With HISS, we obtain for Ga substituting for Al near the interface of Al2O3 on Al0.25Ga0.75N(0001) (1.7 Å into amorphous Al2O3 from interface 1 (Ga face, (0001), of Al0.25Ga0.75N), site bonded to 5 O) (remark: one site in one model; shallow levels aren't counted) a stable charge from the valence band maximum to the conduction band minimum of Al0.25Ga0.75N of 0.00 e.
Calculations on a silicon dangling bond back-bonded to three N atoms with an H atom added, near the interface of Si3N4 on the polar faces of Al0.25Ga0.75N (amorphous Si3N4 on Al0.25Ga0.75N(000-1) (N face), interface no. 2, 1.0 Å from the interface into the Si3N4) with r2SCAN meta-GGA (remark: one site in one model; shallow levels aren't counted; a lower structure may be missing; a form with H as a separate proton is probably lower) yield a stable charge from the valence band maximum to the conduction band minimum of Al0.25Ga0.75N of 0.00 e.